Simulation summary

| compound | case | functional | remark | result |
|---|---|---|---|---|
| vacant Si site on the Si-terminated (10-11) facet of TaSi2 in the C40 structure | top atoms shifted to the lowest form found in the cut's own cell | r2SCAN + transition-state theory with r2SCAN vibrations | this method missed its lab check on pure metals' adatoms; its lowest form is 2 × Si vacancy plus Si adatom; a lower path may exist | decimal logarithm of the defect diffusivity in cm²/s for surface migration along [010] at 300 °C -12.2; log10 of the surface mass-transport diffusivity δD (cm³/s) at 100 °C along [010], stoichiometric crystal -32.1; log10 of the surface mass-transport diffusivity δD (cm³/s) at 300 °C along [010], stoichiometric crystal -24.3; log10 of the surface mass-transport diffusivity δD (cm³/s) at 400 °C along [010], stoichiometric crystal -22.2 |
| gas-phase reaction SiCl3OCH3 → SiCl3O + CH3 | - | CCSD(T)//PBE0-D3(BJ) | not checked against measurements | enthalpy change for the reaction at 298 K 413.4 kJ mol⁻¹ |